| Formula | Space group | System | Method | Remark | Result |
|---|---|---|---|---|---|
| wurtzite GaN | P63mc | Re on Ga's site, charge +1, spin 1/2, about Cs symmetry, nucleus: Ga with 4 N at 1.93 to 1.98 Å, 3.25 Å from the atom with the most spin, mean of 2 alike | r2SCAN on HSE06 geometries | - | e²qQ/h for ⁶⁹Ga 15.0 MHz; spin density integrated over the atom's Voronoi cell 0.001 electrons |
| beta-Ga2O3 | C2/m | Ti on Ga's site next to interstitial H, charge +1, spin 1/2, on the Ga site with 6 O at a mean 2.00 Å, about C1 symmetry, nucleus: Ga with 4 O at 1.83 to 1.86 Å, 3.33 Å from the atom with the most spin | PBEsol on HSE06 geometries | the sign means little, as η is near 1 | e²qQ/h for ⁶⁹Ga -13.8 MHz |